First-principles data

formula & system & functional & remark & result \\
\hline
Zn$_{2}$SiO$_{4}$ glass & reaction Zn-O + H2 → Zn-H + H-O of one molecule with one Zn-O bond, one scissile bond of 3.4 Å picked for a low-energy TS, attacked Zn centre bearing 3 O, departing O bearing 1 Si and 1 Zn at 107° and 120° to the scissile bond & PBE0-D3(BJ) on r²SCAN+rVV10 geometries & a learned potential made the glass; reducing the cations instead may be far more favourable; the attacked bond doesn't fully break & calculated band gap E$_{g}$ at Γ for the transition structure 4.86 eV; calculated E$_{g}$(Γ) of the product cell 4.86 eV \\
one oxygen atom introduced into the amorphous Ru$_{50}$Zr$_{50}$ structure & single cell, lowest-energy site, Zr neighbors at 2.09, 2.14, 2.16 and 2.17 Å, no ZPE & RPBE on rescaled r²SCAN geometries & not checked against measurements; a most stable site has a host atom moved to another place, and a lower one may have been missed; a learned potential made the glass & solution energy per atom at the energetically most favourable site, relative to spin-triplet O$_{2}$(g) -4.53 eV \\
a-Ga-Zn-O (cation ratio Ga:Zn = 2:1) & O atom (bonded to 3 Ga and 1 Zn at 1.85 to 2.40 Å), undefected host, quenched structure no. 3 & LAK on r²SCAN geometries & such values missed their lab check; a learned potential made the glass & ¹⁷O QCC (C_Q) 3.48 MHz \\
SiH$_{3}$Cl(ads) → SiH$_{3}$(ads) + Cl(ads) over F-precovered (12.3 per nm²) Ru/Si-terminated RuSi(110) of the CsCl type & in-plane cell area 0.97 nm² & r²SCAN+rVV10//rev-vdW-DF2 & the same calculation in rev-vdW-DF2 missed its lab check on clean surfaces' barriers; the surface itself rearranges; the layer rearranges into a lower form than its reference; an adsorbed state may be short-lived; it may split as it lands; the layer has a lower arrangement that the search missed; the barrier may be far too high, as the path may not begin at the reactant's lowest pose; counts from the reactant's rearranged layer; the top may be too high, as its layer is in a higher form than the reactant's; may include a further rebuilding of the surface; only an estimate, as no saddle converged & activation barrier relative to the adsorbed reactant 1.67 eV \\